Relaxed structures from a DFT study of interstitial C near the interface of SiO2 on the polar faces of 4H-SiC (model 3)

They can include metastable forms and reference structures, such as a clean host or a free molecule. Learned potentials proposed many of the starting structures, and made any amorphous part.

A periodic cell (C183H16O124Si238), relaxed in HSE06:
561
Lattice="10.6704 11.089 0 -11.524 11.089 0 -0.2774 0.1456 26.3739" pbc="T T T"
C 4.13 4.514 0.597
C 3.255 7.495 0.6
C 3.688 15.574 0.625
C 2.867 18.558 0.603
C 1.97 2.199 0.75
C -0.969 3.022 0.739
C -5.59 9.636 0.694
C 5.494 9.652 0.66
C -3.498 11.877 0.689
C 7.599 11.883 0.673
C -6.493 12.62 0.707
C 4.594 12.62 0.726
C -1.395 14.106 0.749
C -4.379 14.862 0.681
C 6.702 14.852 0.697
C 0.053 0.097 0.77
C 1.153 5.227 0.752
C -1.802 5.973 0.798
C -4.784 6.703 0.783
C 6.315 6.728 0.76
C 0.327 8.179 0.805
C -2.588 8.983 0.824
C 8.517 8.966 0.814
C -8.692 10.412 0.828
C 2.398 10.418 0.846
C -0.4 11.151 0.769
C 1.525 13.272 0.772
C 0.729 16.298 0.77
C -2.221 17.076 0.805
C -0.024 19.218 0.874
Si -7.804 13.854 1.234
Si -1.325 1.276 1.288
Si 0.729 3.503 1.345
Si -2.251 4.248 1.332
Si 2.863 5.747 1.269
Si -6.08 7.933 1.322
Si 5 7.95 1.292
Si 7.165 10.178 1.342
Si -6.914 10.886 1.28
Si 4.174 10.892 1.296
Si -1.761 12.358 1.293
Si -4.787 13.122 1.318
Si 6.303 13.119 1.329
Si 3.28 13.84 1.264
Si -2.671 15.342 1.332
Si -5.67 16.081 1.3
Si 5.415 16.068 1.322
Si 2.44 16.823 1.284
Si -0.107 6.46 1.377
Si -3.069 7.206 1.358
Si 2.018 8.667 1.391
Si -0.875 9.451 1.421
Si -3.926 10.182 1.381
Si 0.298 14.583 1.363
Si -0.516 17.532 1.413
Si -3.502 18.294 1.377
Si 1.641 19.743 1.41
Si -1.246 20.535 1.364
Si 1.19 11.636 1.641
Si -9.887 11.652 1.624
C 0.747 3.502 3.235
C -2.244 4.24 3.223
C 2.885 5.734 3.179
C -3.08 7.217 3.241
C -6.085 7.941 3.215
C 5.007 7.947 3.192
C 7.168 10.16 3.218
C -6.928 10.89 3.198
C 4.166 10.888 3.206
C -1.798 12.367 3.213
C 9.3 12.37 3.205
C -4.796 13.116 3.205
C 6.299 13.111 3.211
C -7.799 13.858 3.163
C 3.292 13.851 3.184
C -2.668 15.33 3.225
C -5.663 16.075 3.191
C 5.429 16.068 3.209
C 2.458 16.819 3.193
C -3.508 18.303 3.245
C -0.099 6.461 3.258
C 2.036 8.67 3.272
C -0.923 9.428 3.295
C -3.932 10.163 3.25
C 0.318 14.587 3.251
C -0.523 17.54 3.284
C 1.632 19.76 3.288
C -1.339 20.517 3.264
C -9.904 11.638 3.415
C 1.184 11.633 3.428
Si 2.459 4.004 3.828
Si -3.523 5.476 3.844
Si 4.584 6.22 3.827
Si 6.721 8.435 3.845
Si -5.224 11.391 3.849
Si 5.877 11.384 3.844
Si -3.086 13.602 3.843
Si 8.012 13.6 3.843
Si 5.007 14.345 3.831
Si -6.087 14.35 3.818
Si 2.03 15.092 3.844
Si -3.948 16.564 3.845
Si 4.156 17.305 3.845
Si 0.313 1.795 3.906
Si -0.533 4.738 3.864
Si 1.61 6.945 3.874
Si -1.372 7.698 3.886
Si -4.373 8.432 3.858
Si -7.344 9.174 3.878
Si 3.741 9.17 3.864
Si 8.886 10.649 3.859
Si -2.22 10.654 3.882
Si -8.176 12.142 3.886
Si 2.915 12.138 3.897
Si -0.119 12.883 3.92
Si -0.96 15.823 3.881
Si 1.188 18.036 3.885
Si -1.793 18.793 3.881
Si 0.344 20.979 3.942
Si 0.764 9.888 3.956
C 2.463 4.002 5.73
C -3.519 5.476 5.738
C 4.588 6.219 5.723
C -4.374 8.428 5.749
C 6.721 8.431 5.737
C -5.222 11.385 5.742
C 5.877 11.381 5.737
C -3.087 13.603 5.739
C 8.011 13.602 5.738
C -6.081 14.348 5.717
C 5.016 14.345 5.726
C 2.036 15.091 5.743
C -3.945 16.565 5.736
C 4.161 17.307 5.738
C 0.322 1.789 5.785
C -0.525 4.741 5.756
C 1.612 6.952 5.764
C -1.377 7.696 5.774
C -7.351 9.177 5.768
C 3.74 9.174 5.756
C 0.76 9.902 5.825
C -2.228 10.649 5.771
C 8.87 10.647 5.755
C -8.191 12.137 5.771
C 2.903 12.134 5.779
C -0.107 12.877 5.796
C -0.952 15.828 5.768
C 1.188 18.042 5.773
C -1.802 18.788 5.77
C 0.336 20.992 5.816
Si -4.8 13.113 6.348
Si 6.298 13.11 6.349
Si -5.658 16.075 6.346
Si 0.759 3.515 6.383
Si -2.232 4.244 6.358
Si 2.889 5.722 6.371
Si -0.094 6.465 6.389
Si -3.088 7.201 6.371
Si -6.08 7.937 6.378
Si 5.015 7.937 6.367
Si 2.042 8.669 6.41
Si -0.954 9.415 6.417
Si -3.941 10.15 6.373
Si 7.16 10.149 6.365
Si -6.922 10.897 6.387
Si 4.174 10.893 6.382
Si -9.91 11.644 6.402
Si 1.185 11.642 6.41
Si -1.811 12.374 6.388
Si 9.288 12.373 6.378
Si -7.781 13.865 6.366
Si 3.315 13.863 6.375
Si 0.332 14.603 6.394
Si -2.66 15.333 6.361
Si 5.44 16.073 6.354
Si 2.462 16.811 6.383
Si -0.52 17.556 6.391
Si -3.514 18.292 6.363
Si 1.617 19.762 6.412
Si -1.378 20.507 6.409
C -2.224 4.248 8.237
C -4.802 13.108 8.23
C 6.296 13.106 8.23
C -7.789 13.862 8.246
C -2.651 15.337 8.239
C -5.66 16.075 8.23
C 5.438 16.074 8.238
C -3.508 18.293 8.245
C 0.764 3.513 8.27
C 2.885 5.724 8.26
C -0.088 6.476 8.276
C -3.082 7.203 8.252
C -6.085 7.933 8.264
C 5.012 7.933 8.253
C 2.037 8.675 8.296
C -0.951 9.42 8.304
C -3.939 10.14 8.258
C 7.16 10.14 8.251
C -6.932 10.893 8.266
C 4.165 10.891 8.261
C -9.916 11.644 8.295
C 1.18 11.643 8.3
C -1.807 12.369 8.26
C 9.292 12.368 8.253
C 3.309 13.861 8.253
C 0.337 14.603 8.279
C 2.458 16.814 8.27
C -0.514 17.566 8.279
C 1.611 19.766 8.3
C -1.376 20.51 8.299
Si -3.939 3.752 8.832
Si -4.367 14.842 8.829
Si -0.105 0.058 8.927
Si 2.043 2.283 8.915
Si -0.948 3.002 8.869
Si 4.154 4.489 8.882
Si 1.182 5.239 8.907
Si -1.796 5.979 8.878
Si -4.787 6.712 8.868
Si 6.311 6.712 8.859
Si 3.309 7.438 8.916
Si 0.332 8.196 8.944
Si -2.652 8.915 8.921
Si -5.651 9.658 8.885
Si 5.448 9.657 8.877
Si -8.637 10.403 8.917
Si 2.46 10.402 8.914
Si -0.533 11.147 8.931
Si -3.514 11.871 8.86
Si 7.585 11.87 8.856
Si -6.519 12.626 8.869
Si 4.579 12.624 8.87
Si 1.616 13.372 8.921
Si -1.376 14.092 8.874
Si 3.728 15.578 8.889
Si 0.756 16.329 8.914
Si -2.222 17.069 8.876
Si 2.882 18.528 8.924
Si -0.095 19.287 8.944
Si -3.077 20.005 8.914
C -0.948 2.992 10.746
C -3.934 3.754 10.694
C -4.778 6.715 10.743
C -3.52 11.858 10.729
C 7.578 11.858 10.726
C -1.374 14.081 10.749
C -4.361 14.843 10.689
C -5.204 17.804 10.733
C -0.113 0.066 10.836
C 4.144 4.489 10.772
C 1.175 5.243 10.802
C -1.778 5.984 10.761
C 3.299 7.433 10.822
C -2.641 8.904 10.831
C -5.654 9.65 10.768
C 5.445 9.651 10.758
C -8.641 10.408 10.81
C 2.456 10.406 10.806
C -0.54 11.155 10.838
C -6.53 12.625 10.75
C 4.568 12.623 10.751
C -9.478 13.379 10.822
C 1.62 13.378 10.826
C 3.718 15.579 10.78
C 0.75 16.332 10.81
C -2.203 17.073 10.758
C 2.872 18.523 10.832
C -3.066 19.994 10.825
C 0.338 8.21 10.861
C -0.089 19.301 10.863
Si -2.215 4.247 11.301
Si -5.222 4.986 11.299
Si -4.802 13.111 11.273
Si 6.296 13.109 11.273
Si -2.642 15.337 11.298
Si -5.649 16.075 11.289
Si 0.739 3.518 11.403
Si -3.073 7.158 11.431
Si -6.073 7.919 11.386
Si 5.025 7.921 11.373
Si -3.942 10.138 11.382
Si 7.156 10.138 11.375
Si -6.924 10.894 11.388
Si 4.172 10.89 11.383
Si 1.181 11.649 11.433
Si -9.917 11.651 11.433
Si -1.858 12.383 11.422
Si 9.24 12.383 11.42
Si 0.313 14.606 11.406
Si -3.499 18.247 11.423
Si 2.869 5.703 11.461
Si -0.086 6.479 11.457
Si -9.047 8.699 11.491
Si 2.052 8.698 11.485
Si -0.946 9.439 11.51
Si -7.762 13.87 11.462
Si 3.336 13.869 11.466
Si 2.445 16.793 11.474
Si -0.512 17.57 11.458
Si -1.374 20.529 11.508
C -2.188 4.259 13.122
C -5.241 4.991 13.112
C -4.808 13.09 13.08
C 6.29 13.087 13.081
C -2.614 15.349 13.117
C -5.668 16.081 13.101
C 5.031 7.887 13.241
C 7.142 10.112 13.247
C 0.708 3.527 13.281
C -6.068 7.885 13.258
C -3.955 10.113 13.254
C -6.903 10.889 13.271
C 4.191 10.884 13.266
C -9.917 11.686 13.315
C 1.181 11.684 13.314
C -1.914 12.396 13.346
C 9.183 12.396 13.344
C 0.283 14.613 13.284
C -3.494 18.198 13.344
C 2.86 5.683 13.414
C -0.062 6.493 13.374
C -3.069 7.109 13.354
C -9.014 8.73 13.426
C 2.085 8.728 13.419
C -7.727 13.877 13.441
C 3.371 13.875 13.443
C 2.437 16.771 13.432
C -0.487 17.583 13.376
C -0.939 9.465 13.468
C -1.37 20.555 13.467
Si 0.238 1.805 13.831
Si -2.815 2.659 13.844
Si 4.628 6.147 13.825
Si -4.355 8.354 13.832
Si 6.743 8.352 13.821
Si -5.195 11.428 13.766
Si 5.898 11.422 13.758
Si -0.187 12.89 13.831
Si -3.242 13.752 13.841
Si -0.585 4.768 13.882
Si -3.561 5.267 13.866
Si -8.163 12.118 13.912
Si 2.936 12.117 13.908
Si -5.874 14.398 13.87
Si 5.224 14.393 13.874
Si -1.011 15.856 13.876
Si -3.988 16.359 13.857
Si 4.206 17.232 13.855
Si 2.389 3.922 14.024
Si 1.649 7.003 14.022
Si -1.382 7.689 14.003
Si -7.238 9.167 13.956
Si 3.861 9.161 13.952
Si -2.317 10.665 13.987
Si 8.776 10.666 13.985
Si 1.962 15.007 14.032
Si 1.223 18.093 14.034
Si -1.811 18.778 14.001
Si -10.292 10.002 14.058
Si 0.81 9.999 14.058
C -3.934 3.733 15.086
C -4.36 14.828 15.08
O 0.087 1.886 15.441
O 4.829 5.96 15.432
O 6.719 8.242 15.444
O 6.014 11.632 15.373
O -5.056 11.656 15.38
O -0.334 12.959 15.441
O -0.891 4.845 15.514
O -6.244 5.938 15.465
H -1.4 7.66 15.485
O -4.386 8.249 15.456
O -8.105 11.929 15.534
O 2.997 11.935 15.53
O -1.319 15.923 15.505
H -1.834 18.748 15.482
O -6.861 9.146 15.585
O 4.241 9.121 15.583
O -2.63 10.672 15.62
O 8.453 10.68 15.618
O 2.05 3.649 15.656
O 1.764 7.207 15.658
O -10.096 10.258 15.702
O 1.018 10.252 15.703
O 1.621 14.727 15.662
O 1.337 18.297 15.671
H -3.93 3.726 16.171
H -4.358 14.824 16.163
Si -3.974 11.097 16.441
Si 7.102 11.09 16.435
Si 1.014 2.665 16.502
Si -5.54 8.742 16.477
Si 5.566 8.717 16.473
Si 0.585 13.741 16.506
Si -9.14 11.266 16.585
Si 1.973 11.264 16.584
Si 4.698 6.027 17.024
Si -0.581 4.898 17.099
Si -1.015 15.973 17.09
Si 4.281 17.138 17.06
Si 1.858 6.778 17.215
Si 1.428 17.852 17.226
O -4.79 9.947 17.26
O 6.307 9.927 17.258
O 1.278 12.543 17.322
O -9.823 12.554 17.318
O 7.455 12.284 17.442
O 0.013 3.447 17.501
O 0.587 5.893 17.492
O 3.172 5.9 17.474
O -5.88 7.531 17.489
O 5.251 7.49 17.481
O -3.584 12.266 17.466
O -0.427 14.521 17.496
O 0.158 16.96 17.489
O 2.747 16.978 17.479
O -6.071 15.851 17.658
O -8.415 10.535 17.815
O 2.727 10.542 17.802
O 5.075 15.95 17.788
O -1.759 5.492 18.044
O -2.205 16.58 18.01
O 1.824 7.87 18.406
O 1.38 18.93 18.429
Si 7.163 12.749 18.937
Si -3.919 12.751 18.946
O -4.525 14.246 18.954
O 6.615 14.267 18.993
Si -5.86 15.143 19.09
Si 5.309 15.198 19.196
Si -1.475 6.299 19.45
O -0.582 7.667 19.418
Si -8.554 10.529 19.427
Si 2.6 10.534 19.415
Si -1.92 17.35 19.435
O -1.035 18.725 19.439
O -7.1 14.212 19.546
O 4.049 14.281 19.634
Si 0.916 8.235 19.71
O -4.976 11.756 19.676
O 6.076 11.785 19.666
O 8.56 12.645 19.745
Si 0.465 19.292 19.73
O -9.967 9.814 19.843
O 1.173 9.843 19.83
O -2.539 12.745 19.792
O -7.29 9.632 19.919
O 3.845 9.604 19.904
O -2.932 6.742 19.963
O 2.663 12.029 20.05
O -3.382 17.742 19.986
O -8.516 12.022 20.07
O -5.658 16.333 20.149
O -5.086 5.232 20.321
O -1.124 16.254 20.341
O -0.72 5.234 20.421
O -5.242 7.885 20.492
O 5.88 7.848 20.594
Si -7.709 13.268 20.724
Si -4.803 17.564 20.724
Si -4.322 6.586 20.757
Si 3.422 13.28 20.754
Si -6.338 8.948 21.03
Si 4.775 8.943 21.052
O 1.358 7.64 21.161
O 0.926 18.702 21.181
Si -5.256 11.7 21.281
Si 5.846 11.713 21.278
Si 8.641 12.725 21.35
Si -2.498 12.822 21.398
O -6.518 12.64 21.624
O -5.529 10.172 21.738
O 5.581 10.184 21.729
O 4.598 12.652 21.672
O 2.48 14.138 21.74
O -8.595 14.181 21.713
O -1.579 3.109 21.764
Si -0.737 4.468 21.841
O -2.136 14.317 21.849
Si -1.171 15.608 21.817
O 7.17 12.355 21.949
O -7.293 8.137 22.039
O 9.657 11.659 21.981
O -1.425 11.799 22.027
O -3.949 12.359 21.974
O 2.813 5.74 22.091
O 3.786 8.19 22.074
O 2.374 16.783 22.092
O -3.963 6.429 22.328
Si 2.456 7.307 22.303
O -4.492 17.135 22.256
Si 2.045 18.358 22.302
O 0.263 15.245 22.433
O 0.72 4.194 22.451
Si 2.324 4.288 22.609
Si 1.865 15.341 22.619
O -1.868 16.711 22.757
O -1.527 5.395 22.878
O 8.692 9.549 23.076
O -2.386 9.708 23.291
Si -2.874 6.023 23.437
Si 9.481 10.949 23.419
Si -3.336 16.935 23.351
Si -1.626 11.125 23.472
O 1.976 7.611 23.859
O 1.62 18.653 23.874
O -0.158 11.081 24.141
O -11.241 11.181 24.071
O 2.769 4.209 24.181
O -2.347 7.321 24.225
Si 7.829 8.721 24.174
O 2.269 15.262 24.202
O -3.243 18.29 24.181
O 6.234 8.805 24.289
Si -3.01 8.75 24.433
O -3.616 15.799 24.443
O 8.477 11.67 24.462
O -2.526 12.004 24.481
O -3.516 5.089 24.561
O -4.607 8.557 24.576
O -6.176 15.389 24.603
O -7.1 9.054 24.7
O 3.816 9.208 24.733
O -5.099 11.024 24.674
O 5.793 11.267 24.731
O -4.586 13.446 24.714
O 6.924 13.613 24.666
O 4.809 15.069 24.662
O 4.049 6.475 24.77
O 3.673 17.436 24.777
Si 3.939 4.885 25.102
Si -7.899 7.682 25.065
Si 3.11 7.775 25.064
Si 3.481 15.856 25.125
Si -5.685 9.617 25.221
Si 5.255 9.788 25.164
Si -3.967 12.065 25.215
Si 7.12 12.116 25.194
Si -4.753 14.948 25.201
Si 6.321 14.984 25.223
O -1.767 20.494 25.486
Si -10.714 11.514 25.556
Si 0.375 11.508 25.592
O 1.384 1.986 25.727
O 0.928 13.073 25.746
O -2.536 9.423 25.816
O -9.383 10.553 25.799
O 1.715 10.571 25.818
C -2.947 20.259 25.78
H -1.214 3.192 26.016
H 0.819 5.364 26.028
H 6.069 6.879 26.038
H -6.758 12.749 25.983
H 4.314 12.758 26.003
H -1.632 14.275 26.026
H 0.386 16.441 26.048
H -2.048 6.139 26.082
H -5.043 6.845 26.064
H 0.049 8.339 26.083
H -2.467 17.243 26.087
H -0.232 19.318 26.16
